First-principles data

scalar-relativistic LDA gives a free pair of neutral rubidium and tungsten atoms (head-on approach along the lowest potential curve found, at the stated c.m. energy) (remark: not checked against measurements; lacks spin-orbit coupling, which matters here) a classical turning point at 1 eV of 2.147 angstrom, a classical turning point at 3 eV of 1.978 angstrom, a classical turning point at 10 eV of 1.720 angstrom, a classical turning point at 30 eV of 1.469 angstrom and a classical turning point at 100 eV of 1.182 angstrom.

scalar-relativistic LDA predicts that a free pair of neutral boron and arsenic atoms (head-on approach along the lowest potential curve found, at the stated c.m. energy) (remark: not checked against measurements) has a classical turning point at 1 eV of 1.346 angstrom, a classical turning point at 3 eV of 1.293 angstrom, a classical turning point at 10 eV of 1.168 angstrom, a classical turning point at 30 eV of 0.982 angstrom, a classical turning point at 100 eV of 0.730 angstrom and a classical turning point at 300 eV of 0.530 angstrom.

scalar-relativistic r2SCAN gives a free pair of neutral iodine and tungsten atoms (head-on approach along the lowest potential curve found, at the stated c.m. energy) (remark: not checked against measurements) a classical turning point at 300 eV of 1.008 angstrom, a classical turning point at 1000 eV of 0.752 angstrom and a classical turning point at 3000 eV of 0.554 angstrom.

scalar-relativistic CCSD(T) gives an isolated pair of neutral Mg and Lu atoms (lowest electronic state found, head-on collision, by centre-of-mass energy) (remark: not checked against measurements) a classical turning point at 1 eV of 2.433 angstrom, a classical turning point at 3 eV of 2.102 angstrom, a classical turning point at 10 eV of 1.667 angstrom, a classical turning point at 30 eV of 1.333 angstrom, a classical turning point at 100 eV of 1.014 angstrom and a classical turning point at 300 eV of 0.751 angstrom.

scalar-relativistic PBE0 predicts that an isolated pair of neutral As and In atoms (lowest electronic state found, head-on collision, by centre-of-mass energy) (remark: not checked against measurements) has a classical turning point at 1 eV of 1.973 angstrom, a classical turning point at 3 eV of 1.842 angstrom, a classical turning point at 10 eV of 1.629 angstrom, a classical turning point at 30 eV of 1.392 angstrom, a classical turning point at 100 eV of 1.123 angstrom and a classical turning point at 300 eV of 0.895 angstrom.

scalar-relativistic MP2 gives a free pair of neutral beryllium and zinc atoms (head-on approach along the lowest potential curve found, at the stated c.m. energy) (remark: not checked against measurements) a classical turning point at 3000 eV of 0.1814 angstrom.

scalar-relativistic Hartree-Fock predicts that an isolated pair of neutral Tc and Rh atoms (lowest electronic state found, head-on collision, by centre-of-mass energy) (remark: not checked against measurements) has a classical turning point at 10 eV of 1.662 angstrom, a classical turning point at 30 eV of 1.383 angstrom, a classical turning point at 100 eV of 1.130 angstrom, a classical turning point at 300 eV of 0.911 angstrom, a classical turning point at 1000 eV of 0.688 angstrom and a classical turning point at 3000 eV of 0.488 angstrom.

scalar-relativistic PBE0 gives a free pair of neutral lithium and selenium atoms (head-on approach along the lowest potential curve found, at the stated c.m. energy) (remark: not checked against measurements) a classical turning point at 1000 eV of 0.2794 angstrom and a classical turning point at 3000 eV of 0.1656 angstrom.

scalar-relativistic PBE0 predicts that a free pair of neutral scandium and mercury atoms (head-on approach along the lowest potential curve found, at the stated c.m. energy) (remark: not checked against measurements) has a classical turning point at 1 eV of 2.354 angstrom, a classical turning point at 3 eV of 2.067 angstrom, a classical turning point at 10 eV of 1.742 angstrom, a classical turning point at 30 eV of 1.437 angstrom, a classical turning point at 100 eV of 1.126 angstrom and a classical turning point at 300 eV of 0.875 angstrom.

scalar-relativistic PBE0 gives a free pair of neutral hydrogen and ruthenium atoms (head-on approach along the lowest potential curve found, at the stated c.m. energy) (remark: not checked against measurements) a classical turning point at 1 eV of 1.111 angstrom, a classical turning point at 3 eV of 1.037 angstrom, a classical turning point at 10 eV of 0.891 angstrom, a classical turning point at 30 eV of 0.713 angstrom, a classical turning point at 100 eV of 0.512 angstrom and a classical turning point at 300 eV of 0.3423 angstrom.

scalar-relativistic Hartree-Fock gives a free pair of neutral chlorine and silver atoms (head-on approach along the lowest potential curve found, at the stated c.m. energy) (remark: not checked against measurements) a classical turning point at 1000 eV of 0.568 angstrom and a classical turning point at 3000 eV of 0.3864 angstrom.

scalar-relativistic r2SCAN gives a free pair of neutral beryllium and silicon atoms (head-on approach along the lowest potential curve found, at the stated c.m. energy) (remark: not checked against measurements) a classical turning point at 1000 eV of 0.2403 angstrom and a classical turning point at 3000 eV of 0.1273 angstrom.

scalar-relativistic MP2 gives a free pair of neutral oxygen and calcium atoms (head-on approach along the lowest potential curve found, at the stated c.m. energy) (remark: not checked against measurements) a classical turning point at 1 eV of 1.342 angstrom, a classical turning point at 3 eV of 1.285 angstrom, a classical turning point at 10 eV of 1.146 angstrom, a classical turning point at 30 eV of 0.956 angstrom, a classical turning point at 300 eV of 0.561 angstrom and a classical turning point at 1000 eV of 0.3546 angstrom.

scalar-relativistic MP2 predicts that a free pair of neutral iron and tellurium atoms (head-on approach along the lowest potential curve found, at the stated c.m. energy) (remark: not checked against measurements) has a classical turning point at 1 eV of 1.863 angstrom, a classical turning point at 3 eV of 1.772 angstrom, a classical turning point at 10 eV of 1.597 angstrom, a classical turning point at 30 eV of 1.366 angstrom, a classical turning point at 300 eV of 0.862 angstrom and a classical turning point at 1000 eV of 0.619 angstrom.

scalar-relativistic Hartree-Fock gives a free pair of neutral titanium and niobium atoms (head-on approach along the lowest potential curve found, at the stated c.m. energy) (remark: not checked against measurements) a classical turning point at 3000 eV of 0.3967 angstrom.

scalar-relativistic CCSD(T) predicts that a free pair of neutral hydrogen and indium atoms (head-on approach along the lowest potential curve found, at the stated c.m. energy) (remark: not checked against measurements) has a classical turning point at 1000 eV of 0.1993 angstrom and a classical turning point at 3000 eV of 0.1067 angstrom.

scalar-relativistic PBE0 predicts that a free pair of neutral hydrogen and lutetium atoms (head-on approach along the lowest potential curve found, at the stated c.m. energy) (remark: not checked against measurements) has a classical turning point at 1 eV of 1.254 angstrom, a classical turning point at 3 eV of 1.164 angstrom, a classical turning point at 10 eV of 0.979 angstrom, a classical turning point at 30 eV of 0.761 angstrom, a classical turning point at 100 eV of 0.537 angstrom and a classical turning point at 300 eV of 0.3633 angstrom.

scalar-relativistic PBE0 predicts that a free pair of neutral scandium and rhodium atoms (head-on approach along the lowest potential curve found, at the stated c.m. energy) (remark: not checked against measurements) has a classical turning point at 1000 eV of 0.587 angstrom and a classical turning point at 3000 eV of 0.4024 angstrom.

scalar-relativistic PBE0 predicts that a free pair of neutral tungsten and osmium atoms (head-on approach along the lowest potential curve found, at the stated c.m. energy) (remark: not checked against measurements) has a classical turning point at 300 eV of 0.984 angstrom, a classical turning point at 1000 eV of 0.761 angstrom and a classical turning point at 3000 eV of 0.580 angstrom.

scalar-relativistic Hartree-Fock gives a free pair of neutral manganese and rhenium atoms (head-on approach along the lowest potential curve found, at the stated c.m. energy) (remark: not checked against measurements; lacks spin-orbit coupling, which matters here) a classical turning point at 3 eV of 2.141 angstrom, a classical turning point at 10 eV of 1.696 angstrom, a classical turning point at 30 eV of 1.343 angstrom and a classical turning point at 100 eV of 1.063 angstrom.

scalar-relativistic PBE0 predicts that a free pair of neutral boron and lead atoms (head-on approach along the lowest potential curve found, at the stated c.m. energy) (remark: not checked against measurements; lacks spin-orbit coupling, which matters here) has a classical turning point at 1 eV of 1.669 angstrom, a classical turning point at 3 eV of 1.569 angstrom, a classical turning point at 10 eV of 1.378 angstrom, a classical turning point at 30 eV of 1.145 angstrom and a classical turning point at 100 eV of 0.874 angstrom.

scalar-relativistic r2SCAN gives a free pair of neutral silicon and gallium atoms (head-on approach along the lowest potential curve found, at the stated c.m. energy) (remark: not checked against measurements) a classical turning point at 1000 eV of 0.4727 angstrom and a classical turning point at 3000 eV of 0.3151 angstrom.

scalar-relativistic ωB97M-V predicts that a free pair of neutral scandium and silver atoms (head-on approach along the lowest potential curve found, at the stated c.m. energy) (remark: not checked against measurements) has a classical turning point at 1 eV of 2.034 angstrom, a classical turning point at 3 eV of 1.862 angstrom, a classical turning point at 10 eV of 1.597 angstrom, a classical turning point at 30 eV of 1.337 angstrom, a classical turning point at 100 eV of 1.052 angstrom and a classical turning point at 300 eV of 0.816 angstrom.

scalar-relativistic MP2 gives the isolated neutral V–V diatomic system (head-on approach along the lowest potential curve found, at the stated c.m. energy) (remark: not checked against measurements) a classical turning point at 100 eV of 0.871 angstrom, a classical turning point at 300 eV of 0.688 angstrom, a classical turning point at 1000 eV of 0.4999 angstrom and a classical turning point at 3000 eV of 0.3345 angstrom.

scalar-relativistic PBE0 gives a free pair of neutral strontium and ruthenium atoms (head-on approach along the lowest potential curve found, at the stated c.m. energy) (remark: not checked against measurements) a classical turning point at 1 eV of 1.856 angstrom, a classical turning point at 3 eV of 1.743 angstrom, a classical turning point at 10 eV of 1.567 angstrom, a classical turning point at 30 eV of 1.370 angstrom, a classical turning point at 100 eV of 1.127 angstrom and a classical turning point at 300 eV of 0.905 angstrom.

scalar-relativistic PBE0 gives an isolated pair of neutral Te and Re atoms (lowest electronic state found, head-on collision, by centre-of-mass energy) (remark: not checked against measurements; lacks spin-orbit coupling, which matters here) a classical turning point at 1 eV of 1.995 angstrom, a classical turning point at 3 eV of 1.917 angstrom, a classical turning point at 10 eV of 1.755 angstrom, a classical turning point at 30 eV of 1.542 angstrom, a classical turning point at 100 eV of 1.263 angstrom and a classical turning point at 300 eV of 1.005 angstrom.

scalar-relativistic LDA gives a free pair of neutral beryllium and gold atoms (head-on approach along the lowest potential curve found, at the stated c.m. energy) (remark: not checked against measurements) a classical turning point at 1 eV of 1.477 angstrom, a classical turning point at 3 eV of 1.404 angstrom, a classical turning point at 10 eV of 1.249 angstrom, a classical turning point at 30 eV of 1.050 angstrom, a classical turning point at 100 eV of 0.812 angstrom and a classical turning point at 300 eV of 0.595 angstrom.

scalar-relativistic LDA gives a free pair of neutral oxygen and sodium atoms (head-on approach along the lowest potential curve found, at the stated c.m. energy) (remark: not checked against measurements) a classical turning point at 1 eV of 1.375 angstrom, a classical turning point at 3 eV of 1.302 angstrom, a classical turning point at 10 eV of 1.142 angstrom, a classical turning point at 30 eV of 0.891 angstrom, a classical turning point at 100 eV of 0.643 angstrom and a classical turning point at 300 eV of 0.463 angstrom.

scalar-relativistic PBE0 gives a free pair of neutral magnesium and krypton atoms (head-on approach along the lowest potential curve found, at the stated c.m. energy) (remark: not checked against measurements) a classical turning point at 1 eV of 2.440 angstrom, a classical turning point at 3 eV of 2.018 angstrom, a classical turning point at 10 eV of 1.634 angstrom, a classical turning point at 30 eV of 1.316 angstrom, a classical turning point at 100 eV of 0.964 angstrom and a classical turning point at 300 eV of 0.708 angstrom.

scalar-relativistic PBE0 gives a free pair of neutral gallium and barium atoms (head-on approach along the lowest potential curve found, at the stated c.m. energy) (remark: not checked against measurements) a classical turning point at 1 eV of 2.289 angstrom, a classical turning point at 3 eV of 2.086 angstrom, a classical turning point at 10 eV of 1.779 angstrom, a classical turning point at 30 eV of 1.481 angstrom, a classical turning point at 100 eV of 1.158 angstrom and a classical turning point at 300 eV of 0.899 angstrom.

scalar-relativistic ωB97M-V predicts that an isolated pair of neutral Ge and Cd atoms (lowest electronic state found, head-on collision, by centre-of-mass energy) (remark: not checked against measurements) has a classical turning point at 1 eV of 2.061 angstrom, a classical turning point at 3 eV of 1.892 angstrom, a classical turning point at 10 eV of 1.642 angstrom, a classical turning point at 30 eV of 1.389 angstrom, a classical turning point at 100 eV of 1.120 angstrom and a classical turning point at 300 eV of 0.886 angstrom.

scalar-relativistic CCSD(T) gives a free pair of neutral phosphorus and technetium atoms (head-on approach along the lowest potential curve found, at the stated c.m. energy) (remark: not checked against measurements) a classical turning point at 1 eV of 1.663 angstrom, a classical turning point at 3 eV of 1.598 angstrom, a classical turning point at 10 eV of 1.455 angstrom, a classical turning point at 30 eV of 1.259 angstrom, a classical turning point at 100 eV of 1.009 angstrom and a classical turning point at 300 eV of 0.775 angstrom.